{"formula": "zircon-type HfSiO₄", "case": "Si-on-Hf antisite defect adjacent to a Si-on-Hf antisite defect (Si_Hf–Si_Hf), charge -2", "xc": "DFT-r2SCAN", "Bader charge of Si (one atom 0.7 Å from the defect's centre) [e]": 3.09, "Bader charge of O (one atom 1.4 Å from the defect's centre) [e]": -1.62, "Bader charge of O (one atom 1.5 Å from the defect's centre) [e]": -1.61, "Bader charge of Si (one atom 2.1 Å from the defect's centre) [e]": 1.83, "Bader charge of O (one atom 2.3 Å from the defect's centre) [e]": -1.58, "Bader charge of O (one atom 2.4 Å from the defect's centre) [e]": -1.61}
{"formula": "SrF2(111)", "case": "reaction Sr(PMe3)* + 2 F* → Sr vacancy + SrF2(PMe3)(g) at a top Sr atom (originally bonded to 7 F), 1.29 nm² cell", "xc": "ωB97M-V//r²SCAN+rVV10", "remark": "not checked against measurements", "desorption energy of the etch product [eV]": 6.66}
{"formula": "β-Ga2O3 (C2/m) with Mn on 8.33% of the Ga sites (3.2×10²¹ cm⁻³)", "case": "periodic array of neutral dopants, site beside 6 O, at the undoped r2SCAN lattice, site symmetry m, no spin-orbit coupling", "xc": "HSE06 on r²SCAN geometries", "remark": "not checked against measurements; another form is close in energy, and other methods may prefer it; one dopant per cell can't show mixed charge states", "number of free carriers per dopant in the host's bands": 0.00}
{"formula": "clean AlN(10-10) slab", "case": "surface Al atom (bonded to 3 N, and to Cl of the adsorbate; level with the adsorbate-free surface's top heavy atom; one of 2 alike) beside the adsorbed product of the step Si2Cl6 → SiCl3* + SiCl3* (SiCl3 = trichlorosilyl), coverage 1.08 per nm²", "xc": "PBEsol ΔSCF on r²SCAN+rVV10 geometries", "remark": "its lab check passed, but had no case like this; its calibration, in a metal, may not carry over; the product may have lower forms", "core-level Al 2p3/2 binding energy (from the vacuum level of the adsorbate-free surface, calibrated to one measured line) [eV]": 77.91}
{"formula": "amorphous HfO2 with 6.7 OH per nm², then modified (OH replaced by F: 6.7 per nm²)", "case": "recoil ejection of HfF4 from the surface, kick along the outward normal to the group HfF4 as a whole with ligands that it shared with its neighbours, which has 2 Hf-O and 3 F-Hf bonds to the surface and whose Hf lies 1.90 Å below the highest atom, 1.19 nm² cell at 0 K", "xc": "r²SCAN+rVV10 on r²SCAN geometries", "remark": "not checked against measurements; a learned potential made the glass", "frozen-atom removal energy (to take neutral HfF4 far away with every atom frozen) [eV]": 13.37}
{"formula": "As in place of one Ni atom 1.7 Å below the ferromagnetic Ni(100) surface", "xc": "RPBE on rescaled rev-vdW-DF2 geometries", "remark": "the same calculation in rev-vdW-DF2 missed its lab check on pure metals", "substitution energy (As taken from gaseous AsH3 minus 3/2 H2, Ni returned to ferromagnetic solid Ni) [eV]": -0.68, "segregation energy (from the like site 5.2 Å deep, negative if this site is favored) [eV]": 0.12}
{"formula": "O dangling bond (backed by one Si) with added F near the interface of SiO2 on Si(001) (model 3)", "case": "5.4 Å into the amorphous SiO2 from interface 1", "xc": "TASK", "remark": "one site in one model; one charge is only metastable; a lower structure may be missing; the passivant doesn't stay bonded at the defect; the defect moves or rebonds away from this site; the same calculation in HSE06 missed its lab check", "transition level above valence band of Si (0/-1) [eV]": -1.23, "transition level above valence band of Si (-1/-2) [eV]": 1.19}
{"formula": "otherwise uncovered (10-10) surface of InN", "case": "reaction GaCl3(g) + NH2* → NH(GaCl2)* + HCl(g) (exchange with a surface group; the two bonds swap partners) at a surface In atom, a neighbouring N bears H, 1.61 nm² cell", "xc": "HSE06-D3(BJ)//r²SCAN+rVV10", "remark": "not checked against measurements; a lower path may exist; no saddle was found; the surface rearranged as it relaxed", "activation barrier (from the adsorbed state) [eV]": 3.98}
{"formula": "third transition state in the aqueous cleavage of the Si-O bond of Si(CH3)2(OH)-OSiH3 (a cluster model of a low-k organosilicate) by HF with HCl", "case": "3 further explicit waters, etchant at 1 mol/L, its parts already together, associative path; at this point: Si-O breaks and H transfer", "xc": "B3LYP-D4/C-PCM", "Si-O distance (bond to the leaving group) [Å]": 2.284, "magnitude of the imaginary frequency [cm-1]": 92}
{"formula": "α-cristobalite SiO₂(101) surface with 4.9 single silanol groups/nm²", "case": "reaction O-Ti(OEt)3* + H2O → O-Ti(OH)(OEt)2* + EtOH (co-reactant's ligand exchange; following O-H* + Ti(OEt)4 → O-Ti(OEt)3* + EtOH; the grafted Ti is bonded to one O of the surface), 1.63 nm² cell", "xc": "transition-state theory on HSE06-D3(BJ)//r²SCAN+rVV10", "remark": "r2SCAN+rVV10 missed its lab check on barriers; the products lie above the transition state", "log10 of the rate constant of crossing the barrier in s⁻¹ (from the adsorbed state, 400 °C)": 10.3}
{"formula": "fluorinated anatase TiO2(101), with 5.2 terminal F and 5.2 bridging F per nm²", "case": "C atom (bonded to 3 H and O) of intact adsorbed MeOH, coverage 0.86 per nm²", "xc": "r²SCAN ΔSCF on r²SCAN+rVV10 geometries", "remark": "its lab check passed, but had no case like this", "core-level C 1s binding energy (from the vacuum level of the adsorbate-free surface, calibrated to one measured line) [eV]": 292.95}
{"formula": "rutile GeO2", "sg": "P42/mnm", "case": "Fe on Ge's site, charge 0, spin 1, about D2h symmetry", "xc": "DD-PBE0 on HSE06 geometries", "net spin on all the Fe atoms [electrons]": 1.93, "net spin on all the Ge atoms [electrons]": 0.00, "net spin on all the O atoms [electrons]": 0.07}
{"formula": "a layer of atomic F on the Cu(100) surface", "case": "10.2 F atoms/nm²", "xc": "rev-vdW-DF2", "remark": "this method missed its lab check on pure metals", "mean adsorption energy per F atom (F taken from gaseous HF minus ½ H2, negative if exothermic) [eV]": -0.22}
{"formula": "entrance-channel complex of the gas-phase WOF₄ + H₂O₂ → WO(OOH)F₃ + HF protolysis", "case": "singlet", "xc": "ωB97M-V//ωB97X-D3(BJ)", "remark": "not checked against measurements", "enthalpy at 298 K relative to the separated reactants [kJ/mol]": -68.6}
{"formula": "product complex of the gas-phase silylation Hf(N(CH3)2)3Cp + SiH4 → Hf(N(CH3)2)2(SiH3)Cp + HN(CH3)2", "case": "singlet", "xc": "PW6B95-D3(BJ)//ωB97X-D3(BJ)", "remark": "not checked against measurements", "enthalpy at 298 K relative to the separated reactants [kJ/mol]": 30.9}
{"formula": "amorphous oxide of In and Zn in the atomic ratio 1:2", "case": "O atom (neighbours Zn at 1.92 Å (which has 4 O), Zn at 1.97 Å (4 O), Zn at 1.99 Å (4 O), In at 2.22 Å (6 O); 3.55 Å from the defect) at an O vacancy (charge 0; the missing O was bonded to 4 Zn; nearest metals Zn at 1.6 Å, Zn at 1.7 Å, Zn at 1.8 Å, Zn at 2.4 Å and Zn at 3.4 Å)", "xc": "LAK with a full core hole on r²SCAN geometries", "remark": "such values missed their lab check; a learned potential made the glass", "shift of the onset of the O K-edge absorption (relative to the same atom without the defect) [eV]": 0.02, "shift of the centroid of the O K-edge absorption (relative to the same atom without the defect) [eV]": 0.08}
{"formula": "bilayer of GaSe-type GaInS2 (S-In-Ga-S from the bottom) on HfSe2 in AbC AbbA stacking", "case": "sites lettered from the bottom, anions in capitals, strained to a common lattice", "xc": "optB86b-vdW", "remark": "not checked against measurements", "electrostatic potential step (vacuum above minus below) [mV]": 329.9, "interlayer shear mode of rigid layers [cm-1]": 15.5, "interlayer breathing mode of rigid layers [cm-1]": 27.8}
{"formula": "amorphous oxide of Ga and Zn in the atomic ratio 1:5", "case": "Zn atom (neighbours O at 1.92, 1.94, 1.95 and 1.98 Å; nearest metal Zn at 2.90 Å; 4.97 Å from the defect) at an O vacancy holding one H (charge 0; as H on metal; the missing O was bonded to 1 Ga and 2 Zn; nearest metals Zn at 1.6 Å, Ga at 1.9 Å, Zn at 1.9 Å, Zn at 3.1 Å and Zn at 3.5 Å)", "xc": "HSE06 on r²SCAN geometries", "remark": "not checked against measurements; a learned potential made the glass; it may ionize in a larger cell; the isotropic part lacks core polarization; this form is never the stable one in HSE06", "isotropic ⁶⁷Zn hyperfine coupling [MHz]": 14.3, "principal ⁶⁷Zn hyperfine value (smallest in size) [MHz]": 13.1, "principal ⁶⁷Zn hyperfine value (middle in size) [MHz]": 13.6, "principal ⁶⁷Zn hyperfine value (largest in size) [MHz]": 16.2}
{"formula": "diamond cubic Si", "case": "Au substitutional adjacent to a B substitutional (Au_Si–B_Si), net spin 1 μB at charge +1 and 2 μB at charge 0", "xc": "DD-r²SCAN", "remark": "the spin is unsure", "transition level above valence band (+1/0) [eV]": 0.24, "transition level below conduction band (+1/0) [eV]": 0.91}
{"formula": "inward diffusion of F at the N-terminated ε-TaN(10-11) surface", "case": "the most weakly bound atom of an adsorbed layer of 4.8 F atoms/nm² (4 per cell), with the others left on the surface, from its most stable site on the surface to that up to 2.15 Å deep", "xc": "rev-vdW-DF2", "remark": "not checked against measurements; the saddle leads to a state with a displaced host atom", "overall barrier (without zero-point energy) [eV]": 4.56, "zero-point correction to the barrier [eV]": -0.02, "rate prefactor (300 °C) [s⁻¹]": 7.9e+12}
{"formula": "Cu₂Al₃", "sg": "P-3m1", "case": "free-standing wire, 1.16 nm across and running along [2-1-10],, 30 atoms per repeat, as Al18Cu12, 300 K, current along the wire", "xc": "PBEsol on rescaled r²SCAN geometries", "remark": "not checked against measurements; functionals differ widely on its moments", "ballistic conductance [G₀]": 7.64, "ballistic conductance per cross-sectional area [×10¹⁵ S/m²]": 0.557, "ratio to the bulk's ballistic conductance per area": 0.961, "ratio to the bulk's conductivity (at the same constant relaxation time)": 0.604}
{"formula": "reaction of Ni(PF₃)₄(g) with 2 SiH₂I₂(g) to give NiSi(s), SiI₄(g), 4 PF₃(g) and 2 H₂(g)", "xc": "ωB97M(2) with measured sublimation enthalpies and rev-vdW-DF2's formation energy of the solid", "remark": "the same calculation in ωB97M-V missed its lab check", "reaction enthalpy at 298 K [eV]": 2.56}
{"formula": "the aqueous cleavage of the Ta-N bond of TaO(OH)2-NHTaO(OH)2 (a cluster model of the oxidised surface of a nitride of Ta) by HCl", "case": "3 further explicit waters, etchant at 1 mol/L, its parts already together, a path on which the metal first binds the new group", "xc": "PBE0-D3(BJ)/SMD//B3LYP-D4", "remark": "this method missed its lab check; the metal has fewer neighbors than in many solids, so may react far more easily than its film; the metal may hold too few waters; ωB97M-V's barriers on metals are below measured ones; forms with a further bridge, which can be much lower, were left out", "Gibbs energy barrier at 25 °C (largest rise from the reactants or any minimum reached first) [kJ/mol]": 43.0, "log10 of the Eyring rate per bond in s⁻¹ (25 °C, 1 mol/L of preassociated etchant)": 5.3}
{"formula": "surface step SiH₂I₂* → SiH₂I* + I* on the Ni termination of δ-Ni₂Si(100) (cell axes b < a < c) covered beforehand with 5.7 CO per nm²", "case": "1.05 nm² cell", "xc": "harmonic transition-state theory on r²SCAN+rVV10//rev-vdW-DF2", "remark": "the same calculation in rev-vdW-DF2 missed its lab check on clean surfaces' barriers; the layer rearranges into a higher form than its reference, and a lower one may exist", "log10 of the backward rate constant in s⁻¹ (300 °C, per site at unit coverages)": 2.3, "log10 of the reaction probability per collision from the gas (300 °C, if the layer doesn't block it)": 0.0}